Computed values

[r2SCAN ΔSCF on r2SCAN+rVV10 geometries] bare AlN(10-10) surface, surface Al atom (bonded to 3 N, and to O of the adsorbate; level with the adsorbate-free surface's top heavy atom) beside intact adsorbed N2O, at a coverage of 1.08/nm² (remark: its lab check passed, but had no case like this; its calibration, in a metal, may not carry over): E_B(Al 2p3/2) (adsorbate-free surface E_vac = 0, calibrated to one experimental line) = 78.25 eV
[r2SCAN ΔSCF on r2SCAN+rVV10 geometries] bare Al(111), surface Al atom (bonded to 9 Al, and to C of the adsorbate; level with the adsorbate-free surface's top heavy atom) beside the adsorbed product of the step CCTBA → CO* + C11H10Co2O5* (CCTBA dissociates at its Co-C bond), coverage 0.91 per nm² (remark: its lab check passed, but had no case like this; the product may have lower forms): Al 2p3/2 core-level binding energy relative to E_F (calibrated against one experimental peak) = 72.91 eV, E_B(Al 2p3/2) − E_B(substrate Al 2p3/2) = 0.26 eV, Al 2p3/2 CLS in the initial-state approximation, relative to the substrate peak = 0.16 eV, final-state relaxation term in BE(Al 2p3/2) − BE(substrate Al 2p3/2) = 0.10 eV